DFT results

Task: estimate the r²SCAN+rVV10//rev-vdW-DF2 result for Si2Cl6 adsorbed on the Si-terminated Mo3Si(110) surface pre-covered by 14.8 F nm⁻² (supercell area of 1.35 nm²) (remark: the same calculation in rev-vdW-DF2 missed its lab check on clean surfaces; the surface itself rearranges; the layer rearranges into a lower form than its reference; may include a further rebuilding of the surface).
Answer: adsorption energy (negative if bound) -0.47 eV

Q: What does vdW-DF2 give for SiHCl3 on an otherwise clean Ta(110) surface (molecularly adsorbed at 0.81 per nm²) (remark: the same calculation in r2SCAN+rVV10 missed its lab check; at best metastable, as a reacted form is lower in r2SCAN+rVV10)?
A: The adsorption energy (negative if bound) is -0.33 eV.

Task: estimate the optB88-vdW//rev-vdW-DF2 result for CH3OH adsorbed on the (10-15) surface of Ru precovered with 2.4 Me-amd per nm² (1.69 nm² cell, Me-amd: N,N'-dimethylacetamidinate) (remark: the same calculation in rev-vdW-DF2 missed its lab check on clean surfaces).
Answer: adsorption energy (negative if bound) -0.78 eV

Q: What does r²SCAN+rVV10 give for ZrCl4 on a hydroxylated MgO(111) slab, bridging OH density 13.1 nm⁻² (molecularly adsorbed at 1.09 per nm²) (remark: not checked against measurements)?
A: The adsorption energy (negative if bound) is -2.56 eV.

Q: What does rev-vdW-DF2//r²SCAN+rVV10 give for Ta(NMe2)5 adsorbed on hydroxylated wurtzite ZnO(0001), with 5.6 bridging OH per nm² (molecularly adsorbed at 0.92 per nm²) (remark: not checked against measurements; the slab has an unscreened polarization field; a bond of the surface opens)?
A: The adsorption energy (negative if bound) is -1.71 eV.

Task: estimate the vdW-DF2 result for CH4 adsorbed at the bare (110) facet of IrO2 (molecularly adsorbed at 0.83 per nm²) (remark: the same calculation in r2SCAN+rVV10 missed its lab check; the thin slab distorts).
Answer: adsorption energy (negative if bound) -0.43 eV

Task: estimate the rev-vdW-DF2 result for SiH3N(CH3)2/TaSi2(10-12) (Si-terminated, Si precoverage 11.8 nm⁻²) (supercell area of 1.53 nm²) (remark: this method missed its lab check on clean surfaces).
Answer: adsorption energy (negative if bound) -1.08 eV

Task: estimate the RPBE//rev-vdW-DF2 result for Ni(CO)4 adsorbed on the Al-terminated Ni2Al3(10-11) surface (remark: the same calculation in rev-vdW-DF2 missed its lab check).
Answer: adsorption energy (negative if bound) -0.37 eV and formation energy (against Ni(s), CH4(g), H2O(g) and H2(g)) 7.85 eV